Simulation summary

| formula | symmetry | system | theory | remark | result | observed |
|---|---|---|---|---|---|---|
| YAu<sub>2</sub>Ge<sub>2</sub> | I4/mmm | under 9 GPa | HSEsol | - | calculated band gap E<sub>g</sub> 0.00 eV | - |
| K<sub>3</sub>InNb<sub>2</sub>O<sub>8</sub> | P-3m1 | - | DFT-r2SCAN | - | calculated band gap E<sub>g</sub> 4.83 eV | - |
| AlNbO4 | Pnc2 | - | DFT-r2SCAN | doubtful | reciprocal of the direction-averaged inverse hole effective mass 2.017 m₀ | - |
| Cd2Hg5Te7 | R3m | on the lattice of Mg2Hg5Te7 | DFT-HSE06 | - | calculated band gap E<sub>g</sub> 0.23 eV | - |
| Au<sub>2</sub>Ag<sub>8</sub>InSb | C2/m | under 2.5 GPa | r²SCAN+D3(BJ) | - | atomic volume 17.5 Å³/atom | - |
| Sc<sub>6</sub>TeO<sub>12</sub> | R-3 | - | DFT-PBEsol | - | atomic volume 11.2 Å³/atom | - |
| InGeSbSe<sub>4</sub> | R3m | strained +6.75% in shear between [11-20] and [0001] | r²SCAN+rVV10 | - | E<sub>strain</sub> 5.868 meV atom⁻¹; shear stress τ 1.061 GPa | - |
| Be<sub>2</sub>CuAlTe<sub>4</sub> | I-42m | under 1.5 GPa | DFT-PBEsol | - | calculated E<sub>g</sub>^dir 1.557 eV | - |
| Sr<sub>2</sub>IrCuC | P4/mmm | - | DFT-PBEsol | - | B<sub>0</sub> 71 GPa | - |
| GeC | R3m | - | DFT-HSE06 | - | calculated band gap E<sub>g</sub> 2.76 eV | - |
| BaCaBeSb2 | Cmc21 | -1.6% biaxial strain in the (100) plane | r²SCAN+D3(BJ)-ATM+SOC | - | calculated E<sub>g</sub>^dir 0.448 eV | - |
| SnSiO<sub>4</sub> | C222<sub>1</sub> | - | DFT-PBEsol | - | average electron effective mass 0.55 m₀ | - |
| WS<sub>2</sub>O | P6/mmm | - | HSE12s+SOC | doubtful: the cell and its end members may not have kept one structure | energy of mixing ΔE<sub>mix</sub> (reference states: WO<sub>3</sub> and WS<sub>3</sub>, both in space group P6/mmm) 10.57 meV atom⁻¹ | - |
| CsPbSb | P6<sub>3</sub>mc | - | DFT (LDA) | doubtful | average electron effective mass 0.22 m₀ | - |
| Cd<sub>2</sub>Sn<sub>2</sub>PAs<sub>3</sub> | C2 | - | PET-OMat-S+D3(BJ) (machine-learned potential) | - | formation energy -0.06 eV atom⁻¹ | - |
| GaAl<sub>2</sub>AsSb<sub>2</sub> | P3m1 | - | DFT-r2SCAN | doubtful | κ<sub>L</sub>,c(300 K) 14.21 W/mK | - |
| AlB<sub>2</sub> | P6/mmm | under uniaxial strain of -1% in the [0001] direction | DFT-r2SCAN | - | lowest Γ-point phonon frequency excluding acoustic modes (imaginary reported as negative) 313.5 1/cm | - |
| AlBAs<sub>2</sub> | R3m | biaxial ε<sub>∥</sub> = -2%, (0001) plane | DFT-PBEsol | - | lowest Γ-point phonon frequency excluding acoustic modes (imaginary reported as negative) 82.70 1/cm | - |
| Ca<sub>3</sub>Y<sub>2</sub>ScPt<sub>6</sub> | C2 | - | DFT-r2SCAN | - | atomic volume 21.7 Å³/atom | - |
| BaLaZn2In2 | P-3m1 | - | DFT-PBEsol | - | atomic volume 27.5 Å³/atom | - |
| CuNO<sub>3</sub> | R-3c | - | DFT-PBEsol | - | c<sub>13</sub> 54.11 GPa; c<sub>33</sub> 94.14 GPa; c<sub>44</sub> 14.12 GPa; Poisson's ratio ν<sub>H</sub> in the Hill approximation 0.390; polycrystalline longitudinal elastic wave velocity v<sub>l</sub> 4.983 km/s; speed of sound (shear waves, polycrystal) 2.120 km/s | - |
| NaLi2BiBr6 | R-3 | - | DFT-r2SCAN | - | formation energy -1.50 eV atom⁻¹ | - |
| Ag<sub>4</sub>Zn<sub>2</sub>InGa | Cmmm | under uniaxial strain of -0.75% in the [001] direction | DFT-r2SCAN | - | longest center-to-vertex distance in the Zn coordination polyhedron 2.936 Å; mean ε<sub>trans</sub> 0.282 % | - |
| Cu2Al2SeSTe2 | C2 | +3% uniaxial strain along [010] | DFT-PBEsol | doubtful | average ε<sub>∞</sub> 9.202; orientationally averaged refractive index in the long-wavelength limit 3.034 | - |
| LiVCoAl | F-43m | - | TASK | - | reciprocal of the direction-averaged inverse hole effective mass 0.396 m₀ | - |
| ZnAlInO4 | Imma | - | vdW-DF | - | average electron effective mass 0.24 m₀ | - |
| RbBa2TaO5 | Immm | +1.6% biaxial strain in the (010) plane, other dimensions held | r²SCAN+D3(BJ) | - | lowest Γ-point phonon frequency excluding acoustic modes (imaginary reported as negative) -45.92 1/cm; average ε<sub>∞</sub> 3.833; orientationally averaged refractive index in the long-wavelength limit 1.958 | - |
| LaAuS<sub>2</sub> | R-3m | - | DFT-r2SCAN | - | formation energy -1.54 eV atom⁻¹ | - |
| Y<sub>6</sub>AlCr<sub>2</sub>N<sub>3</sub> | C2/m | - | PET-OMat-S (machine-learned potential) | not the ground state | speed of sound (shear waves, polycrystal) 2.829 km/s; elastic Debye temperature θ<sub>D</sub> 345.3 K | - |
| hexagonal Mn3Ge | P63/mmc | -0.75% uniaxial strain along [0001] | DFT-r2SCAN | - | average DOS within approximately ±0.2 eV of the Fermi level 0.715 states/eV per atom; spin polarisation in the vicinity of the Fermi level -24.45 %; largest on-site spin moment 3.549 Bohr magnetons; E<sub>strain</sub> 0.404 meV atom⁻¹; uniaxial stress σ (positive in tension) -1.324 GPa | unstrained Mn3Ge (D0_19, P63/mmc): ordered moment 2.4 μB (for Mn, 77 K, composition Mn3.4Ge) |
| BaSrHfPtO6 | Cm | - | DFT-r2SCAN | - | maximum phonon frequency at Γ (simulation cell) 812.5 1/cm; energy of mixing ΔE<sub>mix</sub> (reference states: Sr<sub>2</sub>HfPtO<sub>6</sub> and Ba<sub>2</sub>HfPtO<sub>6</sub>, both in space group C2/m) 11.61 meV atom⁻¹ | - |
| Hf4CN3 | P4/mmm | - | DFT-PBEsol | - | B<sub>0</sub> 275 GPa | - |